Computed values

## B2 RuSi, Sc at the Ru position, site fraction 1/16
DFT (LDA) results
density of states within about 0.4 eV of the Fermi level: 0.345 states/eV per atom

## (100) tetragonal LaPt$_2$B$_2$C surface [I4/mmm], 7.7 Å thick layer
r2SCAN+SOC results
remark: doubtful: it includes the strain energy of another functional's geometry
surface energy: 1.84 J/m2

## (0001) rhombohedral Nb$_2$W$_5$ surface [R-3m], 12.9 Å thick layer
SevenNet-0 (machine-learned potential) results
surface energy: 4.32 J/m2

## monoclinic Cu$_2$HfSe$_3$ [P2$_1$/m], neutral Cu on the Hf site, 24-atom host supercell, chemical potentials taken from the elemental phases
r2SCAN+D3(BJ) results
formation energy: 4.49 eV

## PbN₃Br [Pnma]
DFT-PBEsol results
transverse speed of sound in a polycrystal: 1.659 km/s
elastic Debye temperature: 208.2 K

## triclinic MnFe$_5$Pt$_2$Ni$_8$ [P1]
DFT-HSE06 results
density of states within about 0.4 eV of the Fermi level: 0.323 states/eV per atom
spin polarisation near the Fermi level: -35.17 %
largest spin moment on one atom: 3.876 μB

## (010) orthorhombic Cd$_3$ZnS$_2$Se$_2$ surface [Amm2], 5.3 Å thick layer
DFT (LDA) results
calculated smallest direct gap: 1.542 eV

## hexagonal Ti$_3$ZnN [P6$_3$/mmc], neutral Ti-site vacancy, 30-atom simulation cell
HSE12s results
density of states within about 0.4 eV of the Fermi level: 0.421 states/eV per atom

## (001) tetragonal Ba$_2$VO$_4$ surface [I4/mmm], 19.9 Å thick layer
SevenNet-l3i5 (machine-learned potential) results
surface energy: 0.23 J/m2

## monoclinic In$_6$GaAlN$_8$ [Pm], neutral N-site vacancy (site 1 of 8), 32-atom host supercell, chemical potentials taken from the elemental phases
SCAN+rVV10 results
remark: doubtful: it includes the strain energy of another functional's geometry
formation energy: 2.61 eV

## PuPd5Al2 [C2/m]
HISS results
density of states within about 0.4 eV of the Fermi level: 0.204 states/eV per atom
largest spin moment on one atom: 4.789 μB

## (010) monoclinic Sn$_6$S$_2$SeTe$_3$ surface [C2/m], 12.9 Å thick layer
DFT (LDA) results
electron affinity: 4.10 eV

## (110) tetragonal GeSi$_2$ surface [I4$_1$/amd], 8.3 Å thick hydrogen-passivated film
DFT-r2SCAN results
ionization energy: 5.17 eV

## Pt3S3TeSe2 [Cm]
DFT (LDA) results
volume: 19.7 Å³/atom

## trigonal Ti$_3$Ta$_4$NbC$_4$ [P3m1], W at the Nb position, site fraction 1/4
r2SCAN+SOC results
density of states within about 0.4 eV of the Fermi level: 0.561 states/eV per atom

## γ-Ba$_4$Ta$_2$O$_9$ [P6$_3$/m], Se at the O position (4-fold site), site fraction 1/18
DFT-r2SCAN results
substitution energy: 2.46 eV

## hexagonal ordered TaAs$_{0.4}$P$_{0.6}$ [P-6m2], Sb at the P position (site 2 of 2), site fraction 1/9
DFT-r2SCAN results
substitution energy: 2.87 eV

## (101) tetragonal ScCuOS surface [P4/nmm], 9.9 Å thick layer
DFT-r2SCAN results
ionization energy: 4.52 eV

## monoclinic HfTaSe$_2$Te$_2$ [P2/m], Bi at the Hf position, site fraction 1/4
DFT-PBEsol results
density of states within about 0.4 eV of the Fermi level: 0.419 states/eV per atom

## tetragonal Sc$_5$SnBi$_4$ [I4/m], As at the Bi position, site fraction 1/12
DFT-PBEsol results
density of states within about 0.4 eV of the Fermi level: 0.362 states/eV per atom

## Au4In2Sb [P21/m], neutral Au vacancy (10-fold site), 28-atom cell, from the pure elements
DFT-HSE06 results
remark: doubtful: it includes the strain energy of another functional's geometry
formation energy: 0.54 eV

## TaRu3 [P63/mmc]
rVV10 results
formation energy: -0.18 eV/atom

## orthorhombic V$_6$CrOs$_3$Ru$_2$ [Immm]
DFT (LDA) results
density of states within about 0.4 eV of the Fermi level: 1.119 states/eV per atom

## (101) tetragonal W$_3$B$_2$ surface [P4/mbm], 8.4 Å thick layer
DFT-r2SCAN results
density of states within about 0.2 eV of the Fermi level: 0.518 states/eV per atom